Simulation summary

Within LAK on r2SCAN geometries, an O atom (bonded to 1 In and 2 Ga; 3.47 Å from the defect) at an O vacancy holding one H (charge -1; as H on metal; the missing O was bonded to 4 Ga; nearest metals Ga at 1.4 Å, Ga at 1.8 Å, Ga at 2.3 Å, Ga at 2.5 Å and Ga at 3.3 Å) in amorphous In-Ga-O with In:Ga = 1:5 (remark: such values missed their lab check; a learned potential made the glass; it may ionize in a larger cell; metals trap two of the electrons, and in HSE06 such forms are almost never as stable as charge +1) is found to have a ¹⁷O QCC (C_Q) of 5.75 MHz.